Computed values

When an O atom (bonded to 2 In and 1 Ga; 3.23 Å from the defect) at an O vacancy holding two H (charge 0; as two H on metals; the missing O was bonded to 2 In and 1 Zn; nearest metals In at 2.0 Å, In at 2.4 Å, Zn at 3.2 Å, Ga at 3.3 Å and Ga at 3.6 Å) in amorphous InGaZnO4 is calculated with r2SCAN meta-GGA (remark: such values missed their lab check; a learned potential made the glass), the C_Q (e²qQ/h) of ¹⁷O is 3.28 MHz and the quadrupole asymmetry parameter η is 0.72.